{"compound": "initially bare Ru(10-10), after adsorbing 6.5 I per nm²", "system": "0.92 nm² cell", "method": "r²SCAN+rVV10", "remark": "from a provisional projection; its electronic state is in doubt; r2SCAN+rVV10's magnetism here may be an artefact", "⟨ICOHP⟩ of intact Ru–Ru back bonds, before modification, surface Ru sites taking up 1 added I [eV]": -1.60, "mean ICOHP of the intact Ru–Ru back bonds after modification, for surface Ru bonded to 1 added I [eV]": -1.56}